First-principles data

DFT (PBEsol) run on a-SiO2 (4.1 OH/nm²), band of the Si-O stretch of OH bonded to Si (mixed with the motion of the slab's own bonds; Si-O stretch of O bonded to Mo and Si; the higher in wavenumber of 2 such; 4 modes per cell) at the reacting site after the step O-H* + O-MoOCl3* → (O)2MoOCl2* + HCl (earlier: MoOCl4 binds at O-H and loses Cl as HCl), in-plane cell area of 1.5 nm² (remark: such values missed their lab check in r2SCAN+rVV10; one small patch, and a learned potential made the glass; another conformer than in r2SCAN+rVV10; the product may have lower forms) finished: mean harmonic wavenumber weighted by IR intensity = 992 cm^-1